First-principles data

Compound, Space group, Case, Method, Remark, Result
Hf₂NiGa₃, "R3̄m, rhombohedral", -, DFT (PBEsol), without LO-TO splitting, highest Γ-point phonon frequency 309 cm^-1
Nb₃Ta₂Mo₂, "R3̄m, rhombohedral", on the lattice of Nb3W2Mo2, HSE06 hybrid DFT, -, electronic density of states near the Fermi level (within about 0.2 eV) 0.762 states/eV per atom
chromium tetraboride (CrB₄), "Immm, orthorhombic", +0.8% uniaxial strain along [100], r2SCAN meta-GGA, -, lowest optical phonon frequency at Γ (imaginary shown as negative) 381.6 cm^-1
AlB₄N₅, "Imm2, orthorhombic", -, GFN1-xTB (tight binding), -, shear sound speed (polycrystalline) 8.102 km/s; Debye temperature from elastic constants 1400 K